Calculated properties

Calculations on monoclinic ordered NiSi₀.₂₅Ge₀.₇₅ (Pm) with r²SCAN (remark: doubtful: it includes the strain energy of another functional's geometry) yield a mixing energy relative to NiGe and NiSi in the Pnma structure of 7.832 meV per atom.